DFT results

Calculations on CaYCuGa (F4̄3m, cubic) with DFT (PBEsol) yield a second-order elastic constant C44 of 44.13 GPa, an unscreened plasma energy averaged over polarisation directions of 4.626 eV, a mean ρ0 × λ over crystal directions of 12.31 10⁻¹⁶ Ω m², a Poisson's ratio from the Hill-averaged bulk and shear moduli of 0.277, a polycrystalline longitudinal sound velocity of 4.489 km/s and a polycrystalline transverse sound velocity of 2.491 km/s.
With r2SCAN+SOC, we obtain for ordered Ag₂TiSe₀.₅S₀.₅Te₂ (Cm, monoclinic) (remark: doubtful: the gap is so narrow that the bands may be inverted) an electron band mass of 0.64 m_e.
Calculations on Co₂NiAl (P4/mmm, tetragonal) (at 6 GPa) with revTPSS yield a cell volume per atom of 10.7 Å^3/atom.
With SG4, we obtain for V₅Ru (Cmmm, orthorhombic) an average DOS within approximately ±0.2 eV of the Fermi level of 0.977 states/eV per atom.
With DFT (r2SCAN), we obtain for Be₂PN₃ (Cmc2₁, orthorhombic) (at 2.5 GPa) an ε(0) of 8.6.
Calculations on PbAl2O4 (P6322) with DFT (r2SCAN) (remark: without LO-TO splitting) yield a highest phonon wavenumber at q = 0 (without LO–TO splitting) of 1005 cm-1.
Calculations on CdScS2 (R-3m) with hybrid DFT (HSE06) yield an average DOS within approximately ±0.2 eV of the Fermi level of 0.541 states/eV per atom, an avg. Fermi velocity vF of 3.947 10⁵ m/s, an isotropic shear modulus μ (Hill approximation) of 17.49 GPa, an isotropic Young's modulus in the Voigt–Reuss–Hill (VRH) scheme of 46.34 GPa, a second-order elastic constant C11 of 103.1 GPa and a second-order elastic constant C12 of 32.30 GPa.
With hybrid DFT (HSE06), we obtain for RuCoPbO₆ (P312, trigonal) a maximum spin magnetic moment on a single atom of 1.774 μB.
Calculations on CuScO₂ (copper scandium oxide) (C2/m, monoclinic) with DFT (PBEsol) yield an isotropic shear modulus μ (Hill approximation) of 46.18 GPa, an isotropic Young's modulus in the Voigt–Reuss–Hill (VRH) scheme of 125.5 GPa, a second-order elastic constant C11 of 217.1 GPa, a second-order elastic constant C12 of 72.34 GPa, a second-order elastic constant C13 of 108.8 GPa and a second-order elastic constant C33 of 392.4 GPa.
Calculations on ordered Zn₀.₂₅Mg₀.₇₅S₀.₇₅Se₀.₂₅ (R3m, rhombohedral) (under biaxial strain of +1.5% in the (112̄0) plane) with sX-LDA yield a calculated energy gap of 2.65 eV.
With DFT (PBEsol), we obtain for ordered AuAlSe₁.₅S₀.₅ (P1, triclinic) a bulk modulus K of 69 GPa.
With r2SCAN+D3(BJ), we obtain for ordered Mg₀.₅Cd₀.₅S (P1, triclinic) (remark: doubtful: it includes the strain energy of another functional's geometry) an enthalpy of formation of -1.22 eV per atom.
With DFT (PBEsol), we obtain for CsMgAgTe₂ (I4̄m2, tetragonal) a second-order elastic constant C13 of 14.31 GPa, a second-order elastic constant C33 of 32.44 GPa, a second-order elastic constant C44 of 11.89 GPa, a Poisson's ratio from the Hill-averaged bulk and shear moduli of 0.272, a polycrystalline longitudinal sound velocity of 2.734 km/s and a polycrystalline transverse sound velocity of 1.530 km/s.
With PBEsol+DMFT, we obtain for CaRu2S4O2 (C2) a calculated energy gap of 0.00 eV.
Calculations on Zn₃Al (C2/m, monoclinic) (under biaxial strain of +1% in the (010) plane) with optB88-vdW (remark: doubtful: the k-mesh, or the interpolation on it, may be too coarse) yield a cell volume per atom of 15.4 Å^3/atom.
Calculations on Nb₃Mo₃RuIr (Pmm2, orthorhombic) with DFT (PBEsol) yield a lowest Γ-point phonon frequency excluding acoustic modes (imaginary reported as negative) of 65.67 cm-1.